hybrid DFT (HSE06) predicts that trigonal Ag₇Au₂ (P-31m, No. 162) (remark: doubtful) has an average DOS within approximately ±0.4 eV of the Fermi level of 0.263 states/eV per atom.
DFT (r2SCAN) predicts that tetragonal AgAuTi₄ (P4/mmm, No. 123) has an average DOS within approximately ±0.4 eV of the Fermi level of 0.689 states/eV per atom.
hybrid DFT (HSE06) gives Al substituting for Ga in YAu2Ga2 (I4/mmm) (1 in 10) an average DOS within approximately ±0.4 eV of the Fermi level of 0.403 states/eV per atom.
PBEsol+SOC predicts that cubic Laves phase Co₂Ta has an average DOS within approximately ±0.4 eV of the Fermi level of 1.489 states/eV per atom, a maximum local spin moment of 0.362 μ_B and a largest magnitude of the atomic orbital moment μ_L of 0.040 μ_B.
r2SCAN+rVV10 gives silver substituting for aluminum (Ag(Al)) in cubic AlV₃ (Pm-3n, No. 223) (1 in 8) an average DOS within approximately ±0.4 eV of the Fermi level of 1.269 states/eV per atom, a near-E_F spin polarization of -4.77 %, a net μ_spin per cell of 7.413 μ_B and a maximum local spin moment of 0.264 μ_B.
SOGGA gives selenium substituting for sulfur (Se(S)) (site 2 of 3) in orthorhombic Ag₂GeSbS₄ (Pmn2₁, No. 31) (1 in 16) (remark: doubtful: the cells may differ in a second way, such as a distortion that only some of them made, so their differences needn't come from the stated change) an average DOS within approximately ±0.4 eV of the Fermi level of 0.140 states/eV per atom.
HISS predicts that indium substituting for zinc (In(Zn)) (8-fold site) in cubic Zn₇Ru₉Sb₈ (Fm-3m, No. 225) (1 in 7) has an average DOS within approximately ±0.4 eV of the Fermi level of 0.243 states/eV per atom.
DFT-PBEsol gives manganese substituting for molybdenum (Mn(Mo)) in hexagonal MoNbSi (P-62m, No. 189) (11.1% Mn) an average DOS within approximately ±0.4 eV of the Fermi level of 0.418 states/eV per atom.
HSEsol gives a neutral Al vacancy in NbVAl2 (P4/mmm) (32-atom cell) an average DOS within approximately ±0.4 eV of the Fermi level of 0.493 states/eV per atom.
HSE03 gives a neutral copper interstitial defect (Cuᵢ) in orthorhombic WTaSe₃Te (Imm2, No. 44) (24-atom cell) an average DOS within approximately ±0.4 eV of the Fermi level of 0.216 states/eV per atom.
hybrid DFT (HSE06) gives tetragonal AgMgCa₄ (P4/mmm, No. 123) an average DOS within approximately ±0.4 eV of the Fermi level of 0.734 states/eV per atom.
r2SCAN+D3(BJ)+SOC predicts that a neutral indium vacancy (V(In)) (site 1 of 3) in monoclinic GaIn₃P₂Sb₂ (Pm, No. 6) (32-atom cell) has an average DOS within approximately ±0.4 eV of the Fermi level of 0.163 states/eV per atom.
r2SCAN+SOC predicts that hexagonal PtYAs (P6₃/mmc, No. 194) has an average DOS within approximately ±0.4 eV of the Fermi level of 0.250 states/eV per atom.
rMS-RPBEl gives phosphorus substituting for carbon (P(C)) in trigonal Mo₃Nb₃CN₅ (P3m1, No. 156) (1 in 4) an average DOS within approximately ±0.4 eV of the Fermi level of 0.446 states/eV per atom.
DFT (LDA) gives a neutral gold vacancy (V(Au)) (site 2 of 3) in monoclinic InAu₅ (P2/m, No. 10) (36-atom cell) an average DOS within approximately ±0.4 eV of the Fermi level of 0.307 states/eV per atom.
DFT (r2SCAN) gives Ga substituting for W (site 1 of 2) in W2MoVTe8 (Pmm2) (1 in 4) an average DOS within approximately ±0.4 eV of the Fermi level of 0.252 states/eV per atom, a near-E_F spin polarization of -0.55 %, a net μ_spin per cell of 2.64 μ_B and a maximum local spin moment of 1.571 μ_B.
GFN1-xTB (tight binding) gives rhombohedral TaSi₆C₇ (R3m, No. 160) (remark: doubtful: the average over energy may be far from the value at the Fermi level itself, and can even change the other way) an average DOS within approximately ±0.4 eV of the Fermi level of 0.199 states/eV per atom.
HISS gives a neutral yttrium antisite on the zinc site (Y(Zn)) in trigonal ZnRhY (P31m, No. 157) (27-atom cell) an average DOS within approximately ±0.4 eV of the Fermi level of 0.434 states/eV per atom.
MS-PBEl gives a neutral silver vacancy (V(Ag)) (site 4 of 5) in tetragonal Sn₃InAg₁₂ (P4/mmm, No. 123) (32-atom cell) an average DOS within approximately ±0.4 eV of the Fermi level of 0.329 states/eV per atom.
DFT (r2SCAN) gives tetragonal GaInCo₄Fe₂ (P4/mmm, No. 123) an average DOS within approximately ±0.4 eV of the Fermi level of 0.575 states/eV per atom, a near-E_F spin polarization of -33.92 %, a maximum local spin moment of 3.024 μ_B and a formation energy referenced to the Fm-3m phases of FeCo₂Ga and FeCo₂In of 12.51 meV atom⁻¹.
r2SCAN+D3(BJ) gives monoclinic Pt₃Hf₂Se₅Te₅ (Cm, No. 8) an average DOS within approximately ±0.4 eV of the Fermi level of 0.283 states/eV per atom.
hybrid DFT (HSE06) predicts that a neutral Ge-on-Rh antisite (11-fold site) in ZrRh3Ge2 (P63/mmc) (36-atom cell) has an average DOS within approximately ±0.4 eV of the Fermi level of 0.286 states/eV per atom.
DFT-PBEsol gives tetragonal Ag₂Pd₉Mn (P4/mmm, No. 123) an average DOS within approximately ±0.4 eV of the Fermi level of 0.941 states/eV per atom, a near-E_F spin polarization of 3.70 % and a maximum local spin moment of 3.906 μ_B.
r2SCAN+rVV10 gives a neutral Ca-on-Ni antisite (site 2 of 4) in Ca3YNi8 (Cm) (36-atom cell) an average DOS within approximately ±0.4 eV of the Fermi level of 0.734 states/eV per atom.
DFT (r2SCAN) predicts that a neutral Al-on-Ir antisite in RuIrNi2Al4 (R-3m) (32-atom cell) has an average DOS within approximately ±0.4 eV of the Fermi level of 0.444 states/eV per atom.
DFT-PBEsol predicts that a neutral tungsten vacancy (V(W)) (next to 1 Mo, 3 Nb and 4 W) in rhombohedral Mo₂W₃Nb₂ (R-3m, No. 166) (28-atom cell) has an average DOS within approximately ±0.4 eV of the Fermi level of 0.606 states/eV per atom.
HISS gives lithium substituting for magnesium (Li(Mg)) in tetragonal Ag₂MgBa₂ (P4/mbm, No. 127) (1 in 6) an average DOS within approximately ±0.4 eV of the Fermi level of 0.600 states/eV per atom.
hybrid DFT (HSE06) gives a neutral nickel antisite on the aluminum site (Ni(Al)) in trigonal Al₃CuNiPdY₃ (P3, No. 143) (27-atom cell) an average DOS within approximately ±0.4 eV of the Fermi level of 0.545 states/eV per atom.
GFN1-xTB (tight binding) predicts that bismuth substituting for germanium (Bi(Ge)) (site 6 of 6) in monoclinic SnSi₆CGe₆ (Cm, No. 8) (1 in 18) has an average DOS within approximately ±0.4 eV of the Fermi level of 0.113 states/eV per atom.
hybrid DFT (HSE06) gives indium substituting for silicon (In(Si)) (next to 2 Nb, 9 Si and 3 Ta) in orthorhombic Nb₂TaSi₆ (C222, No. 21) (1 in 24) an average DOS within approximately ±0.4 eV of the Fermi level of 0.245 states/eV per atom.
DFT (r2SCAN) gives trigonal Ir₂Fe (P-3m1, No. 164) an average DOS within approximately ±0.4 eV of the Fermi level of 0.925 states/eV per atom, a near-E_F spin polarization of -5.25 % and a maximum local spin moment of 3.051 μ_B.
DFT (r2SCAN) predicts that germanium substituting for silicon (Ge(Si)) in hexagonal Cr₃Hf₂Si (P6₃/mmc, No. 194) (25% Ge) has an average DOS within approximately ±0.4 eV of the Fermi level of 0.875 states/eV per atom.